Simulation summary

When a Zn atom (neighbours O at 1.94, 1.98, 2.13 and 2.14 Å; nearest metal Zn at 2.65 Å; 5.09 Å from the defect) at an O vacancy holding one H (charge 0; as H on metal; the missing O was bonded to 2 Ga and 1 Zn; nearest metals Ga at 1.9 Å, Ga at 2.0 Å, Zn at 3.4 Å, Ga at 3.7 Å and Ga at 3.7 Å) in amorphous gallium zinc oxide with an atomic Ga:Zn ratio of 1:1 is calculated with LAK on r2SCAN geometries (remark: a learned potential made the glass; this form is never the stable one in HSE06), the s-projected atomic spin population (PAW sphere) is 0.023 electrons, the p component of the local spin magnetization in the PAW sphere is 0.026 electrons and the d-orbital spin population in the atom's PAW sphere is 0.016 electrons. We ran LAK on r2SCAN geometries on a Ga atom (neighbours O at 1.89, 1.89, 1.99, 2.04 and 2.06 Å; nearest metal Ga at 2.82 Å; 2.1 Å from the defect) at an O vacancy with one H 3.0 Å away (charge 0; as H on metal; the missing O was bonded to 2 Ga and 2 Zn; the metals nearest to the vacant site are Ga at 1.9 Å, Zn at 2.1 Å, Ga at 2.1 Å, Zn at 3.2 Å and Ga at 3.2 Å) in amorphous gallium zinc oxide with an atomic Ga:Zn ratio of 2:1 (remark: a learned potential made the glass; this form is never the stable one in HSE06) and found that its s-projected atomic spin population (PAW sphere) is 0.002 electrons, its p component of the local spin magnetization in the PAW sphere is 0.002 electrons and its d-orbital spin population in the atom's PAW sphere is 0.003 electrons. When an O atom (neighbours Zn at 1.95 Å (which has 5 O), In at 2.04 Å (5 O), In at 2.10 Å (4 O); 2.86 Å from the defect) at an O vacancy holding one H (charge 0; as H on metal; the missing O was bonded to 2 In and 1 Zn; nearest metals Zn at 1.8 Å, In at 2.2 Å, In at 2.3 Å, Zn at 2.9 Å and Ga at 3.5 Å) in amorphous mixed oxide of indium, gallium and zinc in the atomic proportions 2:1:2 is calculated with DFT (r2SCAN) (remark: a learned potential made the glass; it may ionize in a larger cell; this form is never the stable one in HSE06), the s-projected atomic spin population (PAW sphere) is 0.007 electrons and the p component of the local spin magnetization in the PAW sphere is 0.077 electrons. We ran HSE06 on r2SCAN geometries on a Zn atom (neighbours O at 1.93, 2.06, 2.09 and 2.14 Å; nearest metal Zn at 2.76 Å; 2.09 Å from the defect) at an O vacancy holding one H (charge 0; as H on metal; the missing O was bonded to 2 Ga and 1 Zn; nearest metals Ga at 1.7 Å, Ga at 2.0 Å, Zn at 2.1 Å, Zn at 2.5 Å and Zn at 3.4 Å) in amorphous Ga-Zn oxide (Ga:Zn = 1:2) (remark: a learned potential made the glass; this form is never the stable one in HSE06) and found that its s-projected atomic spin population (PAW sphere) is 0.025 electrons, its p component of the local spin magnetization in the PAW sphere is 0.033 electrons and its d-orbital spin population in the atom's PAW sphere is 0.015 electrons.